Computed values

1. Sr$_3$In$_2$O$_6$ (I4/mmm): HSE06 crystal density 5.635 g/cc, mean nearest-neighbor separation 2.182 Å, cell length a 4.118 Å, cell parameter along the c axis 20.45 Å, average distance from the In site to its 5 nearest neighbors 2.092 Å
2. Hf$_2$TiS$_6$ (P$\bar{3}$m1), biaxial ε$_∥$ = -2%, (0001) plane: HSE06+D3 lowest optical-branch frequency at the BZ center (negative for an imaginary mode) 16.47 cm-1